compound & system & functional & D(E) averaged from about 0.2 eV below to about 0.2 eV above E$_{F}$ [states/eV per atom] & mean carrier speed at the Fermi energy [10⁵ m/s] & E(ε) − E(0) [meV per atom] & mean in-plane normal stress in the tension-positive convention [GPa] \\
\hline
titanium nitride & under biaxial strain of +1.2% in the (001) plane & DFT-PBE & 0.438 & 6.840 & 5.136 & 7.056 \\